Calculated properties

Cs2SnBrCl5 (I4mm), (100) facet, 7.4 Å film by PET-OMat-S (machine-learned potential) -> E_surf 0.1 J m-2
GaAlAsSb (P3m1), (11-20) facet, 6.3 Å film by PBE+D3 (remark: doubtful: it includes the strain energy of another functional's geometry) -> E_surf 0.7 J m-2
Co2NiSi6 (I4/mmm), (100) facet, 7.5 Å film by DFT-LDA (remark: doubtful: it includes the strain energy of another functional's geometry) -> E_surf 2.0 J m-2
CsCl-type AlPd, (110) facet, 8.6 Å film by MEAM (force field) -> E_surf 1.5 J m-2
InGaNAs (R3m), (11-20) facet, 3.8 Å film by DFT (PBE) -> E_surf 0.4 J m-2
RuNiGe2 (P4/mmm), (110) surface, 6.5 Å film by PET-OMat-S (machine-learned potential) -> E_surf 0.7 J m-2
PtCu (P4mm), (110) surface, 5.8 Å film by DFT (PBE) (remark: doubtful: it includes the strain energy of another functional's geometry) -> E_surf 1.8 J m-2
CuPt-type GaInAs2, (11-20) facet, 4.2 Å film by DFT-LDA (remark: doubtful: it includes the strain energy of another functional's geometry) -> E_surf 0.6 J m-2
corundum-type In2O3, (0001) facet, 7.4 Å film by rev-vdW-DF2 (remark: doubtful: it includes the strain energy of another functional's geometry) -> E_surf 1.2 J m-2
NaCdSb (Pnma), (010) facet, 9.4 Å film by MACE-MPA-0 (machine-learned potential) -> E_surf 0.4 J m-2
Ga3AlPAs3 (R3m), (11-20) surface, 6.0 Å film by DFT (PBEsol) -> E_surf 0.8 J m-2
AuCu4 (R-3m), (10-11) facet, 9.2 Å film by r²SCAN+rVV10 (remark: doubtful: it includes the strain energy of another functional's geometry) -> E_surf 1.5 J m-2; vs measured: Cu0.8Au0.2 (alloy): mean surface energy = 1.16 J/m² (1123 K)
delta-TiH2 (Fm-3m), (111) facet, 23.0 Å film by MACE-MPA-0 (machine-learned potential) -> E_surf 1.4 J m-2
hexagonal TaSi2, (0001) facet, 4.4 Å film by DFT (PBE) -> E_surf 2.2 J m-2
In3Ga2PAs4 (Imm2), (100) facet, 6.3 Å film by DFT-LDA (remark: doubtful: it includes the strain energy of another functional's geometry) -> E_surf 0.7 J m-2
WMo2 (Fmmm), (001) facet, 13.3 Å film by DFT-LDA (remark: doubtful: it includes the strain energy of another functional's geometry) -> E_surf 3.3 J m-2
GaIn3As4 (R3m), (11-20) facet, 4.3 Å film by DFT (PBE) -> E_surf 0.4 J m-2
Cd2SiO4 (Pbam), (010) surface, 4.9 Å film by PBEsol+D3 (remark: doubtful: it includes the strain energy of another functional's geometry) -> E_surf 1.8 J m-2
Sn4As3 (R-3m), (10-11) facet, 10.6 Å film by PBE+D3(BJ) (remark: doubtful: it includes the strain energy of another functional's geometry) -> E_surf 0.7 J m-2
monoclinic HfO2 (P21/c), (001) facet, 13.2 Å film by DFT (PBE) -> E_surf 1.4 J m-2
La2OS2 (Pnma), (010) facet, 4.1 Å film by DFT (PBE) -> E_surf 0.5 J m-2
HfTiC (R3m), (11-20) facet, 7.9 Å film by DFT (PBEsol) -> E_surf 3.0 J m-2
InGaAlAs3 (P63mc), (10-10) facet, 10.6 Å film by MACE-MPA-0 (machine-learned potential) -> E_surf 0.5 J m-2
LaAu (Cmcm), (010) surface, 11.4 Å film by vdW-DF -> E_surf 0.9 J m-2
B2 NiAl (Pm-3m), (110) surface, 6.1 Å film by PW91 (remark: doubtful: it includes the strain energy of another functional's geometry) -> E_surf 1.5 J m-2
NaC (I41/acd), (110) surface, 11.9 Å film by PET-OMAD-S (machine-learned potential) -> E_surf 0.4 J m-2
beta-Si3N4, (0001) facet, 4.4 Å film by non-SCC DFTB (tight binding) -> E_surf 1.6 J m-2; vs measured: Si3N4 (phase not stated): mean surface energy = 1.8 J/m² (clean powder surface)
Zn2C (P42/mnm), (001) facet, 4.9 Å film by optB86b-vdW (remark: doubtful: it includes the strain energy of another functional's geometry) -> E_surf 1.8 J m-2
NbPSe (Immm), (100) facet, 6.9 Å film by PET-MAD-S 1.6 (machine-learned potential) -> E_surf 1.2 J m-2
niningerite (MgS), (001) facet, 15.7 Å film by r2SCAN meta-GGA (remark: doubtful: it includes the strain energy of another functional's geometry) -> E_surf 0.5 J m-2
Sn4Ge3 (C2/m), (001) surface, 6.1 Å film by r2SCAN meta-GGA (remark: doubtful: it includes the strain energy of another functional's geometry) -> E_surf 0.2 J m-2
ZrTi2N3 (Immm), (001) surface, 13.8 Å film by r2SCAN meta-GGA -> E_surf 3.0 J m-2